compound; space group; functional; result; expt.
Sn4Pd8MnLu3; No. 221; r²SCAN; "mass per unit volume 10.99 g/cm3; ΔE vs. competing phases 13 meV atom⁻¹; cohesion energy 4.67 eV atom⁻¹; total DOS at the Fermi energy 0.41 per eV per atom"; -
Mo2BTeSe4; No. 156; r²SCAN+D4; "mass per unit volume 6.47 g/cm3; ΔE vs. competing phases 62 meV atom⁻¹"; -
Bi4PbCd3Li2; No. 123; r²SCAN; "mass per unit volume 8.70 g/cm3; ΔE vs. competing phases 171 meV atom⁻¹; cohesion energy 1.87 eV atom⁻¹; total DOS at the Fermi energy 0.40 per eV per atom"; -
Co3Nb3Sb4; No. 220; r²SCAN+rVV10; "mass per unit volume 9.13 g/cm3; ΔE vs. competing phases 234 meV atom⁻¹; cohesion energy 4.78 eV atom⁻¹"; -
CaSiF6; R-3m; r²SCAN; "mass per unit volume 3.52 g/cm3; ΔE vs. competing phases 42 meV atom⁻¹; cohesion energy 5.23 eV atom⁻¹"; CaSiF6 (tetragonal): density = 2.662 g/cm³
IrCa4N3; No. 11; r²SCAN; "mass per unit volume 4.53 g/cm3; ΔE vs. competing phases 13 meV atom⁻¹; cohesion energy 4.59 eV atom⁻¹; total DOS at the Fermi energy 0.10 per eV per atom"; -
trititanium pentoxide; No. 71; r²SCAN+rVV10; "mass per unit volume 4.37 g/cm3; cohesion energy 6.83 eV atom⁻¹; total DOS at the Fermi energy 0.165 per eV per atom"; Ti3O5 (monoclinic, C2/m): density = 4.24 g/cm³ (theoretical density), cohesive energy = 6.5978 eV per atom (0 K)
InNi2SbO6; No. 146; r²SCAN+U; "mass per unit volume 6.73 g/cm3; ΔE vs. competing phases 3 meV atom⁻¹"; -